DFT results

* CuAl2 (I4/mcm), free-standing 0.5 nm thick (100) film, 5 atomic layers, both faces Al-terminated and cut 1.09 Å above the next Al layer, 300 K, current along [001]: r2SCAN meta-GGA (remark: not checked against measurements) ballistic conductance per width (Fermi level shifted by -0.2 eV) 9.96 G₀/nm, ballistic conductance per width (Fermi level shifted by -0.1 eV) 9.50 G₀/nm, ballistic conductance per width (Fermi level shifted by +0.1 eV) 8.52 G₀/nm, ballistic conductance per width (Fermi level shifted by +0.2 eV) 7.83 G₀/nm
* gas-phase reaction Mo(N(CH3)2)4 + cyclo[CH2SiH2CH2SiH2] → Mo(CH2SiH2CH2SiH2N(CH3)2)(N(CH3)2)3, second reactant: a molecular model of a carbosilane ring of two Si; surface modeled: a low-k organosilicate: ωB97X-D3(BJ) Mo-N distance (reacting bond in the first reactant) 1.93 Å, Mo-N Mayer bond order (reacting bond in the first reactant) 0.96, Hirshfeld charge on the Mo in the first reactant 0.64 e, Si-C distance (reacting bond in the second reactant) 1.89 Å, Si-C Mayer bond order (reacting bond in the second reactant) 1.03, Hirshfeld charge on the Si at the reaction site in the second reactant 0.34 e
* amorphous InGaZnO4, Zn atom (neighbours O at 1.86 and 1.92 Å; nearest metal Ga at 2.70 Å; 1.83 Å from the defect) with the most spin in its sphere at an O vacancy (charge +1; the missing O was bonded to 1 Ga and 2 Zn; nearest metals Zn at 1.8 Å, Ga at 1.8 Å, Zn at 2.3 Å, Zn at 2.6 Å and Zn at 3.2 Å): r2SCAN meta-GGA (remark: not checked against measurements; a learned potential made the glass; it may ionize in a larger cell; the isotropic part lacks core polarization; this form is never the stable one in HSE06) isotropic ⁶⁷Zn hyperfine coupling 332 MHz, principal ⁶⁷Zn hyperfine value (smallest in size) 321 MHz, principal ⁶⁷Zn hyperfine value (middle in size) 326 MHz, principal ⁶⁷Zn hyperfine value (largest in size) 350 MHz
* formation of Ti(SiBrCl2)Br3 from TiBr4 and SiCl2 via gas-phase insertion: CCSD(T)//ωB97X-D3(BJ) (remark: the same calculation in ωB97M-V missed its lab check on transition metals' reaction enthalpies) reaction enthalpy at 298 K -71.5 kJ/mol
* bare TiN(100), reaction Ru(dmbd)(CO)3 → Ru(dmbd)(CO)2* + CO* (Ru(dmbd)(CO)3 = tricarbonyl(2,3-dimethylbutadiene)ruthenium) at a full inhibitor layer of butanal (bound by butanal → C4H7O* + ½ H2; 5.6 per nm²), less one molecule per cell,, 1.78 nm² cell: rev-vdW-DF2//r²SCAN+rVV10 (remark: not checked against measurements; a higher saddle may lie on the way; a spectator ligand has slipped on or left its metal; from a constrained structure, not a true saddle) transition-state energy (relative to the separated reactants) 1.82 eV, shift of the transition-state energy by the inhibitor (inhibited less uninhibited surface, each at its best site) 2.38 eV
* gaseous Sr(dmap)2, dmap: 1-dimethylamino-2-propoxo: PBE0-D3(BJ) Sr-O distance (centre to ligand) 2.236 Å, Sr-N distance (centre to ligand) 2.688 Å, intrinsic atomic orbital charge on the central Sr 1.83 e, Bader charge on the central Sr 1.59 e
* gaseous Ir(OAc)3⁻, doublet, anion of: tris(acetato)iridium: ωB97X-D3(BJ) Hirshfeld charge on the Ir atom 0.28 e, least positive Hirshfeld charge on one acetato ligand -0.47 e, most positive Hirshfeld charge on one acetato ligand -0.33 e, Hirshfeld spin population on the Ir atom 0.90, lowest Hirshfeld spin population on one acetato ligand 0.01, highest Hirshfeld spin population on one acetato ligand 0.04
* reaction in which peracetic acid oxidizes the Ge–Si bond of the SiGe model cluster Ge(GeH3)(SiH3)(OH)–SiH3 in water, 3 additional explicit water molecules, 1 M etchant, stepwise oxidation: ωB97M-V/SMD//B3LYP-D4 (remark: this method missed its lab check; ωB97M-V's barriers for Ge and SiGe are far above those from measured etch rates) Gibbs energy barrier at 25 °C (largest rise from the reactants or any minimum reached first) 83.1 kJ/mol, log10 of the Eyring rate per bond in s⁻¹ (25 °C, 1 mol/L of etchant) -1.8, log10 of the second-order Eyring rate constant per bond in L mol⁻¹ s⁻¹ (25 °C, dilute limit) -1.8
* gaseous RuO2Cl2, name: dichlorodioxoruthenium: ωB97X-D3(BJ) zero-point energy 0.254 eV, lowest harmonic wavenumber 147 cm-1, highest harmonic wavenumber 1081 cm-1
* clean GaN(0001) with a 2×2 Ga-adatom reconstruction, reaction SiH4(g) → SiH3* + H* (dissociative adsorption; SiH3 goes to the Ga adatom and H to the Ga rest atom) at an adatom and the nearest rest atom (bare Ga and bare Ga), surface supercell of 1.05 nm²: transition-state theory on rev-vdW-DF2//r²SCAN+rVV10 (remark: r2SCAN+rVV10 missed its lab check on barriers; other bonds change too) log10 of the rate of crossing the barrier in s⁻¹ (from the gas at 1 Torr, per free site, 700 °C) 3.3, log10 of the rate of crossing the barrier in s⁻¹ (from the gas at 1 Torr, per free site, 900 °C) 3.3, log10 of the rate of crossing the barrier in s⁻¹ (from the gas at 1 Torr, per free site, 1100 °C) 3.3, log10 of the rate constant of crossing the barrier in s⁻¹ (from the adsorbed state, 700 °C) 10.4, log10 of the rate constant of crossing the barrier in s⁻¹ (from the adsorbed state, 900 °C) 10.6, log10 of the rate constant of crossing the barrier in s⁻¹ (from the adsorbed state, 1100 °C) 10.8
* H/Mo(110) with 28.6 H atoms nm⁻² adsorbed on the originally clean surface, reaction 1/2 H2(g) → H(surface), cell area 0.84 nm²: rev-vdW-DF2//r²SCAN+rVV10 (remark: r2SCAN+rVV10 missed its lab check; a rebuilt layer, which a real surface needn't reach) mean reaction energy (from zero up to this coverage) -0.29 eV, mean reaction energy (from 21.5 per nm² up to this coverage) 0.23 eV
* SiO2 on Si(001), model 3, Si dangling bond (backed by three Si, a centre of the Pb family) near the interface, Si side of interface 1, d = 0.9 Å: HSE06 hybrid DFT (remark: one site in one model; one charge is only metastable; this method failed its lab check) transition level above valence band of Si (+1/0) -0.01 eV